Simulation summary

TiWCu (I4mm) (on the lattice of TiWAl) was studied in MS0, where its density of states within about 0.2 eV of the Fermi level equals 0.924 states/eV per atom and its mean Fermi velocity equals 2.998 10⁵ m/s.

Within HSE06, W₂RuAl (#65) is found to have a density of states within about 0.2 eV of the Fermi level of 0.569 states/eV per atom.